Calculated properties

| Compound | Case | Theory | Remark | Result |
|---|---|---|---|---|
| splitting of adsorbed H2 into 2 hydrogen adatoms on the (0001) surface of ruthenium precovered with 1.3 ethylcyclopentadienyl ligands per square nanometer | surface cell area 1.59 nm² | rev-vdW-DF2 | not checked against measurements; an adsorbed state may be short-lived | reaction energy E_rxn, non-interacting separate adsorbates -0.65 eV |
| splitting of chemisorbed PH3 into adsorbed PH2 and a hydrogen adatom on Al-terminated θ-CuAl2(001) | - | optB88-vdW//rev-vdW-DF2 | not checked against measurements | reaction energy E_rxn, non-interacting separate adsorbates -0.52 eV |
| clean (111) facet of Cu | reaction [CH3S]* + Ru(tmm)(CO)3 → [CH3S]Ru(tmm)(CO)2* + CO (Ru(tmm)(CO)3 = tricarbonyl(trimethylenemethane)ruthenium) at a full inhibitor layer of methanethiol (bound by MeSH → CH3S* + ½ H2; 6.1 per nm²), 1.48 nm² supercell | r2SCAN+rVV10 | not checked against measurements | reaction energy to the adsorbed products, relative to the separated reactants 0.95 eV; reaction energy including product desorption, relative to the separated reactants 0.98 eV |
| methylated amorphous SiO2 (a model of SiOCH), with 2.8 Si-CH3 and 1.4 OH per nm², carrying the product of O-H* + Ru(C6H6)(chd) → O-Ru(C6H6)(chd·H)* | reaction Ru(C6H6)(chd·H)* + H2 → RuH(C6H6)* + chd·H2, 1.45 nm² cell | ωB97M-V//r2SCAN+rVV10 | not checked against measurements; one patch of a glass that a learned potential made; the slab may have a lower form | reaction energy to the adsorbed products, relative to the separated reactants -0.59 eV; reaction energy including product desorption, relative to the separated reactants 0.81 eV; reaction energy from the separated reactants to the separated products, with the surface annealed 0.55 eV; energy required to desorb the gaseous product 1.41 eV |
| decomposition of adsorbed Al(CH3)2Cl to adsorbed Al(CH3)Cl and adsorbed CH3 on the Mo(111) surface | - | r2SCAN+rVV10//rev-vdW-DF2 | this method puts whole depositions too far uphill | reaction energy E_rxn, non-interacting separate adsorbates 0.07 eV |
| Si(100)-(2×1), with one H on each dimer atom | etch step H(g) → H (on the site's own Si), with the surface's Ge-Si parted (the first reaction of H• near the Si-Si back bond of (*Ge)(*Si)(*SiH)SiH; Ge in place of one of the site's Si neighbours), 1.18 nm² cell | rev-vdW-DF2//r2SCAN+rVV10 | not checked against measurements | E(product) − E(separated reactants) -1.24 eV |
| *CH3OH → *CH3O + *H over Rh(211) | - | r2SCAN+rVV10//rev-vdW-DF2 | not checked against measurements; the slab's lower magnetic state isn't used | reaction energy E_rxn, non-interacting separate adsorbates -0.60 eV |
| Cl–H bond cleavage in adsorbed HCl, leaving Cl* and H*, on Al3Ti(110) with Al termination | - | RPBE//rev-vdW-DF2 | not checked against measurements | reaction energy E_rxn, non-interacting separate adsorbates -1.08 eV |
| reaction Ti(N(CH3)2)2Cp(NH)* → Ti(HN(CH3)2)(N(CH3)2)CpN* on N/Ti-terminated TiN(100) | - | r2SCAN+rVV10//rev-vdW-DF2 | this method puts whole depositions too far uphill | reaction energy E_rxn, non-interacting separate adsorbates 1.23 eV |
| dissociation of adsorbed SiH2I2 into adsorbed SiHI2 and adsorbed H on the Si-terminated (021) surface of C49-TiSi2 (indexed with a < c < b) | - | rev-vdW-DF2 | not checked against measurements; the surface itself rearranges | reaction energy E_rxn, non-interacting separate adsorbates -1.32 eV |
| 4H-SiC(0001), with one OH on each top Si atom | reaction OH* + aniline → NHPh* + H2O, 0.98 nm² cell | ωB97M-V//r2SCAN+rVV10 | not checked against measurements; on the hexagonally stacked one of this polytype's two terraces | reaction energy to the adsorbed products, relative to the separated reactants 0.66 eV; reaction energy including product desorption, relative to the separated reactants 1.17 eV; reaction energy from the separated reactants to the separated products, with the surface annealed 1.05 eV; energy required to desorb the gaseous product 0.51 eV |
| dissociation of adsorbed Al(C2H5)F into Al(C2H5)* and F* on Al-terminated RuAl(100) | - | optB88-vdW//rev-vdW-DF2 | this method puts whole depositions too far uphill | reaction energy E_rxn, non-interacting separate adsorbates 0.65 eV |
| wz-CoO(0001) with 5.7 bridging OH nm⁻², as a model of the native oxide on cobalt | reaction [C4H9S]* + HfCl4 → Cl* + [C4H9S]HfCl3 at a full inhibitor layer of butanethiol (bound by BuSH + OH* → C4H9S* + H2O; 5.7 per nm²), less one molecule per cell,, 1.40 nm² supercell | optB88-vdW//r2SCAN+rVV10 | not checked against measurements; this method nearly closes the oxide's gap | reaction energy including product desorption, relative to the separated reactants 1.41 eV |
| AlClI3(ads) → AlClI2(ads) + I(ads) on Al3Sc(111) with mixed Al/Sc termination | - | RPBE//rev-vdW-DF2 | this method puts whole depositions too far uphill | reaction energy E_rxn, non-interacting separate adsorbates -0.68 eV |
| amorphous-phase AlN | reaction Al-N + H2 → Al-H + H-N of one molecule with one Al-N bond, single site chosen for a low-energy product: bond length 1.79 Å, Al under attack bound to 4 N, departing N bound to 3 Al with angles of 107° and 136° to that bond | r2SCAN on r2SCAN+rVV10 geometries | the same calculation in r2SCAN+rVV10 missed its lab check on reaction energies; a learned potential made the glass; other bonds change too; the search is unsure in glasses with a metal; the attacked bond doesn't fully break | energy of reaction from the separated gas molecule and glass, negative when energetically favored -0.87 eV |
| the reaction SiH2Cl2* → SiH2Cl* + Cl* on Si-terminated CoSi2(111) precovered with 16.1 Si per nm² | 1.12 nm² cell | r2SCAN+rVV10//rev-vdW-DF2 | not checked against measurements | reaction energy E_rxn, non-interacting separate adsorbates -1.02 eV |
| the reaction tmm* → CH2C(CH)CH2* + H* on Si-terminated tetragonal WSi2(112) | tmm: trimethylenemethane | optB88-vdW//rev-vdW-DF2 | not checked against measurements | reaction energy E_rxn, non-interacting separate adsorbates 0.18 eV |
| reaction Ir(EtCp)* → Ir* + (EtCp)* on Ir(111) | - | optB88-vdW//rev-vdW-DF2 | this method puts whole depositions too far uphill | reaction energy E_rxn, non-interacting separate adsorbates 0.77 eV |
| otherwise clean GaP(001) with the (2×4) mixed-dimer reconstruction | reaction CH3* + H* → CH4(g) (recombinative desorption) at the two atoms of one dimer (Ga-CH3 and P-H), 2.36 nm² surface cell | RPBE//r2SCAN+rVV10 | not checked against measurements; the surface rearranged as it relaxed | overall reaction energy, products separated -0.20 eV; ΔEr to the adsorbed product state, prior to desorption -0.13 eV; energy of desorption of the gaseous product -0.07 eV |
| decomposition of adsorbed SiH2I2 to adsorbed SiH2I and adsorbed I on silicon-terminated TiSi(210) (indexed with b < c < a) | - | RPBE//rev-vdW-DF2 | not checked against measurements | reaction energy E_rxn, non-interacting separate adsorbates -0.30 eV |
| the reaction cyclo[CCH2CHCHCHCH2CH2CH]* → cyclo[CCHCH2CH2CHCHCHCH]* + H* on Si-terminated IrSi(011) (axes b < a < c) | - | r2SCAN+rVV10//rev-vdW-DF2 | not checked against measurements | reaction energy E_rxn, non-interacting separate adsorbates -0.09 eV |
| fluorine-doped silicate glass (SiOF) with 7 at% F (Si36F8O68 supercell) | reaction Si-O + HCl → Si-Cl + H-O of one molecule with one Si-O bond, at one 1.59 Å bond picked as typical, with the attacked Si bonded to 1 F and 3 O, and the leaving O to 2 Si at an angle of 153° to the bond | r2SCAN on r2SCAN+rVV10 geometries | the same calculation in r2SCAN+rVV10 missed its lab check on reaction energies; the glass is a bond-switching model; the attacked bond doesn't fully break | energy of reaction from the separated gas molecule and glass, negative when energetically favored 1.37 eV |
| Si2Cl6(ads) → 2 SiCl3(ads) on Mo3Si(110) with Si termination | - | rev-vdW-DF2 | not checked against measurements | reaction energy E_rxn, non-interacting separate adsorbates -2.06 eV |
| CHC + O → C2 + OH reaction with all species adsorbed on Co(0001) | - | optB88-vdW//rev-vdW-DF2 | not checked against measurements | reaction energy E_rxn, non-interacting separate adsorbates 0.78 eV |
| reaction Co(acac)* → Co(CH3C(O)CHC(CH2)O)* + H* on Co/Si-terminated CoSi(100) | acac: acetylacetonate | r2SCAN+rVV10//rev-vdW-DF2 | this method puts whole depositions too far uphill; the energy of spin polarization is rev-vdW-DF2's; the slab's lower magnetic state isn't used | reaction energy E_rxn, non-interacting separate adsorbates 0.05 eV |
| cyclo[CH(O)CH2CH2CHCHCH]* → chd* + O* on W(110) | chd: 1,3-cyclohexadiene | RPBE//rev-vdW-DF2 | not checked against measurements | reaction energy E_rxn, non-interacting separate adsorbates -1.36 eV |
| the reaction AlHCl* → AlCl* + H* on Al/Ir-terminated IrAl(110) | - | RPBE//rev-vdW-DF2 | this method puts whole depositions too far uphill; a bond is so stretched that an adsorbate may be little more than its pieces | reaction energy E_rxn, non-interacting separate adsorbates -0.13 eV |
| the reaction MoNF5* → MoF5* + N* on Mo/N-terminated β-Mo2N(001) | - | RPBE//rev-vdW-DF2 | this method puts whole depositions too far uphill | reaction energy E_rxn, non-interacting separate adsorbates -1.58 eV |
| non-crystalline Al2O3 with 7.2 surface OH groups per square nanometer | reaction O-[C4H12NSi]* + AlMe2(OiPr) → O-AlMe(OiPr)* + [C4H12NSi]Me (AlMe2(OiPr) = isopropoxodimethylaluminium) at a full inhibitor layer of bis(dimethylamino)dimethylsilane (bound by SiMe2(NMe2)2 + H* → SiC4H12N* + C2H7N; 1.8 per nm²), less one molecule per cell,, 1.11 nm² supercell | ωB97M-V//r2SCAN+rVV10 | not checked against measurements; one patch of a glass that a learned potential made; other bonds change too; the slab has a lower form | reaction energy to the adsorbed products, relative to the separated reactants -2.02 eV; reaction energy including product desorption, relative to the separated reactants -1.00 eV |
| a-Si3N4 with an areal density of 4.3 per nm² for NH2 and 4.3 per nm² for NH | reaction Mo(C6H6)2 → Mo(C6H6)* + C6H6, 1.16 nm² supercell | rev-vdW-DF2//r2SCAN+rVV10 | not checked against measurements; a structure isn't fully relaxed; its edge-sharing tetrahedra may be unusually reactive; one patch of a glass that a learned potential made; the slab has a lower form | reaction energy to the adsorbed products, relative to the separated reactants 0.46 eV; reaction energy including product desorption, relative to the separated reactants 0.91 eV |
| phosphorus-doped oxide (PSG) with 1 P per 8 Si (Si32P4O74 cell) | reaction Si-O + H2 → Si-H + H-O of one molecule with one Si-O bond, one representative site, d(Si–O) = 1.63 Å, ∠Si–O–Si = 130°, attacked Si bound to 4 O, leaving O to 2 Si | r2SCAN on r2SCAN+rVV10 geometries | the same calculation in r2SCAN+rVV10 missed its lab check on reaction energies; the glass is a bond-switching model | energy of reaction from the separated gas molecule and glass, negative when energetically favored 1.54 eV |
| CH2CH(ads) → C2H2(ads) + H(ads) on NiAl(110) with mixed Al/Ni termination | - | optB88-vdW//rev-vdW-DF2 | not checked against measurements | reaction energy E_rxn, non-interacting separate adsorbates -0.28 eV |